First-principles data

According to transition-state theory on rev-vdW-DF2//r2SCAN+rVV10, the reaction [C2H5S]* + MoO2Cl2 → Cl* + [C2H5S]MoO2Cl at a full inhibitor layer of ethanethiol (bound by EtSH + OH* → C2H5S* + H2O; 4.5 per nm²) on a-Al2O3 with a surface OH coverage of 7.2 per nm² (1.11 nm² surface unit cell, gas-phase pressure of 10 Pa) (remark: not checked against measurements; one patch of a glass that a learned potential made; the slab has a lower form; with estimated vibrations) has an Arrhenius Ea of the reaction from the adsorbed state at 400 °C of 0.54 eV, a common logarithm of the forward reaction rate coefficient (per second, from the adsorbed state) at 400 °C of 9.1, a log10 of the rate constant of the reverse reaction in s⁻¹ at 400 °C of 8.5 and a log10 of the reaction probability per surface collision at 400 °C of -4.2.
According to transition-state theory on HSE06-D3(BJ)//r2SCAN+rVV10, the reaction OH* + BuNH2 → C4H10N* + H2O (BuNH2 = butylamine) on methylated amorphous SiO2 with 2.8 × 10¹⁴ Si-CH3/cm² and 1.4 × 10¹⁴ OH/cm² (SiOCH model) (1.45 nm² surface unit cell, gas-phase pressure of 10 Pa) (remark: r2SCAN+rVV10 missed its lab check on sticking probabilities; one patch of a glass that a learned potential made; the slab may have a lower form) has an Arrhenius Ea of the reaction from the adsorbed state at 250 °C of 1.53 eV, a common logarithm of the forward reaction rate coefficient (per second, from the adsorbed state) at 250 °C of -2.3, a log10 of the rate constant of the reverse reaction in s⁻¹ at 250 °C of 3.7 and a log10 of the reaction probability per surface collision at 250 °C of -10.4.
At the transition-state theory on r2SCAN+rVV10 level, the reaction HfCp(NMe2)3 → C11H22HfN3* + H* (by C-H scission; HfCp(NMe2)3 = (cyclopentadienyl)tris(dimethylamido)hafnium) at a full inhibitor layer of iodoethane (bound by EtI → C2H5* + I*; 2.7 per nm²), less one molecule per cell, on bare Cu(111) (1.48 nm² cell, gas at 10 Pa) (remark: not checked against measurements; with estimated vibrations) shows an Arrhenius Ea of the reaction from the adsorbed state at 250 °C of 0.59 eV, a lg(A/s⁻¹) for the forward reaction of the adsorbed reactant, T = 250 °C of 12.7, a common logarithm of the forward reaction rate coefficient (per second, from the adsorbed state) at 250 °C of 7.1 and a log10 of the reaction probability per surface collision at 250 °C of -1.7.
According to transition-state theory on rev-vdW-DF2//r2SCAN+rVV10, the reaction [C5H7O2]* + RuO4 → [C5H7O2]O2RuO2* at a full inhibitor layer of acetylacetone (enol) (bound by Hacac + NH2* → C5H7O2* + NH3; 3.4 per nm²), less one molecule per cell, on amorphous Si3N4 with surface densities of 4.3 NH2 and 4.3 NH per nm² (1.16 nm² surface unit cell, gas-phase pressure of 10 Pa) (remark: not checked against measurements; an unconfirmed saddle; its edge-sharing tetrahedra may be unusually reactive; one patch of a glass that a learned potential made; the slab has a lower form; with estimated vibrations) has an Arrhenius Ea of the reaction from the adsorbed state at 250 °C of 0.28 eV, a common logarithm of the forward reaction rate coefficient (per second, from the adsorbed state) at 250 °C of 9.1, a log10 of the rate constant of the reverse reaction in s⁻¹ at 250 °C of 0.8 and a lg(rf / s⁻¹) per site, reverse reaction excluded, T = 250 °C of 1.5.